Ca₂SnO₄ (Pbam) by DFT (r2SCAN) -> shear modulus 71 GPa, Young's modulus E 181 GPa
(101) LaB₂C₂ surface (P4/mbm) by DFT (r2SCAN) -> γ_surf 1.70 J m⁻²
BeZnSi₂P₄ (I4̄) by r2SCANh -> computed electronic band gap 2.04 eV
Hg₂GeSe₄ (I4̄) by r2SCANh -> electronic part of the relative permittivity (εel) 8.32, wavenumber of the lowest optical phonon at the Γ point 36 cm-1, highest zone-centre phonon wavenumber with the longitudinal-optical (LO) correction 294 cm-1
Mg₂CdO₃ (P3̄m1) by DFT (PBEsol) -> mass density 5.48 g cm⁻³, E_hull (compound itself excluded from the hull) 44 meV/atom
Mn3AlC (Pm-3m) by DFT (PBEsol) -> heat of formation -0.20 eV atom⁻¹
Dy2O3 (P-3m1) by r2SCAN+rVV10 (remark: 4f moments left out) -> magnetization M 0.00 μB per atom
Hf₃ZnN (Cmcm) by DFT (r2SCAN) -> bulk modulus B 162 GPa